Computed values

EAM (force field) run on CuAl in Pm-3m finished: relative energy E_rel (reference: Cmcm structure) = -10.66 meV atom⁻¹
vdW-DF-cx run on tetragonal TiCoCu in P4/nmm, no. 129 (remark: doubtful: it includes the strain energy of another functional's geometry) finished: relative energy E_rel (reference: Cmcm structure) = 76.74 meV atom⁻¹
r2SCAN+rVV10 run on tetragonal Hf2FeSi in I-4m2, no. 119 (remark: doubtful: it includes the strain energy of another functional's geometry) finished: relative energy E_rel (reference: Cmcm structure) = 74.43 meV atom⁻¹
MS-B86bl run on orthorhombic IrSn in Cmcm, no. 63 (remark: doubtful: it includes the strain energy of another functional's geometry) finished: relative energy E_rel (reference: Cmcm structure) = 0.92 meV atom⁻¹
rMS-RPBEl run on orthorhombic NbIr2Co in Ama2, no. 40 (remark: doubtful: it includes the strain energy of another functional's geometry) finished: relative energy E_rel (reference: Cmcm structure) = 17.47 meV atom⁻¹
DFT (LDA) run on tetragonal lithium tantalate (LiTaO3) in P4/mbm, no. 127 (remark: doubtful: it includes the strain energy of another functional's geometry) finished: relative energy E_rel (reference: Cmcm structure) = -120.1 meV atom⁻¹
DFT (LDA) run on cubic CaZn in Pm-3m, no. 221 (remark: doubtful: it includes the strain energy of another functional's geometry) finished: relative energy E_rel (reference: Cmcm structure) = 6.09 meV atom⁻¹
SCAN run on hexagonal YGe in P63/mmc, no. 194, initial structure: NiAs type (remark: doubtful: it includes the strain energy of another functional's geometry) finished: relative energy E_rel (reference: Cmcm structure) = 361.2 meV atom⁻¹
DFT (LDA) run on hexagonal BaIrGa2 in P63/mmc, no. 194 (remark: doubtful: it includes the strain energy of another functional's geometry) finished: relative energy E_rel (reference: Cmcm structure) = 28.83 meV atom⁻¹